First-principles data

Ru at the coincidence-site interface formed by joining Ir(111) to Ti(0001), 1 solute per 1.02 nm², 16:13 surface unit cell match, twist angle 13.9°, Ti strain 2.7% and 2.7%; DFT-r2SCAN (remark: not checked against measurements; an idealized interface, with no sites tried inside the Ti; the interface's composition is only metastable; a lower structure may exist; the conductor would break within itself first); free-surface segregation energy of a solute from a substitutional site in bulk Ir to the Ir fracture surface (negative if bound) -0.10 eV
Ti at the coincidence interface of Ir(111) with two sheets of graphene, one solute atom per 0.83 nm², matched at 13:16 surface cells, rotated by 13.9°, graphene strained by -0.5% and -0.5%; r²SCAN+rVV10 (remark: not checked against measurements; an idealized interface, with no sites tried inside the graphene); free-surface segregation energy from a substitutional site in bulk Ir (negative if bound) (solute on the graphene fracture surface) 6.22 eV